Relaxed structures from a DFT study of the aqueous cleavage of the Si-Sb bond of SiH2(OH)-SbH2 (a cluster model of antimony-doped silicon) by acid hydrolysis with H3O⁺; 3 further explicit waters

They can include metastable forms and fragments. Learned potentials proposed many of the starting structures.

The reactants' complex (14 H, 5 O, 1 Sb and 1 Si atoms, charge +1, singlet), relaxed in B3LYP-D4 in a continuum of water:
21
pbc="F F F"
O 1.778 0.933 -0.424
Si 2.248 -0.542 -1.059
Sb 0.206 -2.151 -1.078
O -1.425 0.96 1.331
O -2.337 -1.431 1.592
O 0.966 0.964 2.196
O -0.829 1.482 -1.175
H -1.098 0.803 -1.818
H 2.831 -0.345 -2.414
H 3.311 -1.041 -0.154
H 1.058 -3.279 -2.054
H -0.436 -1.358 -2.462
H 0.911 1.272 -0.75
H -1.289 1.157 0.35
H -0.478 0.972 1.753
H -1.848 -1.997 0.967
H -3.27 -1.519 1.337
H 1.219 1.777 2.662
H 1.421 1.003 1.319
H -1.807 0.012 1.419
H -1.134 2.328 -1.54

The products' complex (14 H, 5 O, 1 Sb and 1 Si atoms, charge +1, singlet), relaxed in B3LYP-D4 in a continuum of water:
21
pbc="F F F"
O 0.457 0.906 1.624
Si -0.372 2.23 1.042
Sb 1.981 -0.071 -1.813
O 1.021 -3.048 0.286
O -2.335 -0.663 -0.454
O -1.123 1.876 -0.391
O -0.713 -1.48 1.328
H 1.371 0.775 1.316
H -1.458 2.475 2.002
H 0.573 3.35 0.869
H 2.343 1.275 -0.807
H 3.087 0.463 -3.013
H -1.417 -1.228 0.61
H 0.626 -3.826 -0.143
H 1.442 -2.545 -0.436
H -3.265 -0.639 -0.176
H -2.051 0.277 -0.512
H 0.682 0.773 -2.559
H -0.586 1.849 -1.203
H -0.033 -2.127 0.903
H -0.23 -0.623 1.527

An intermediate (14 H, 5 O, 1 Sb and 1 Si atoms, charge +1, singlet), relaxed in B3LYP-D4 in a continuum of water:
21
pbc="F F F"
O 1.455 1.637 0.447
Si 0.122 1.689 1.371
Sb 0.116 -0.358 2.998
O 1.616 -0.133 -1.496
O -2.173 -0.49 -1.271
O -0.068 -1.465 0.217
O -0.42 0.541 -3.118
H 1.552 0.978 -0.305
H -1.157 1.568 0.645
H 0.192 2.863 2.26
H 1.443 -1.363 2.835
H -1.235 -1.341 2.916
H 0.959 0.104 -2.207
H -0.518 0.058 -3.953
H 0.66 -1.217 -0.395
H -2.564 0.231 -0.754
H -1.485 -0.88 -0.678
H 2.465 -0.298 -1.934
H -0.002 -2.424 0.335
H -1.127 0.183 -2.524
H 0.169 0.116 4.612

An intermediate (14 H, 5 O, 1 Sb and 1 Si atoms, charge +1, singlet), relaxed in B3LYP-D4 in a continuum of water:
21
pbc="F F F"
O 1.787 0.078 3.39
Si 1.058 -0.661 2.033
Sb 0.572 1.74 0.948
O 1.199 -0.514 -1.923
O -1.345 0.43 -2.534
O 0.275 -1.404 0.379
O -2.227 -0.804 -0.2
H 1.195 0.501 4.032
H -0.116 -1.28 2.679
H 2.297 -1.295 1.556
H 0.093 2.892 2.078
H -0.567 1.914 -0.274
H 1.497 -1.164 -2.578
H -2.802 -1.557 -0.405
H 0.713 -1.155 -0.493
H -1.404 1.398 -2.479
H -1.751 0.2 -3.385
H 0.342 -0.168 -2.266
H -0.708 -1.243 0.225
H -2.045 -0.371 -1.067
H 1.938 2.462 0.282
